{"compound": "Ti2FeCoO6", "space_group": "R3", "method": "MACE-MPA-0 (machine-learned potential)", "energy of mixing from TiFeO3 and TiCoO3 in the R-3 structure [meV/atom]": 5.629}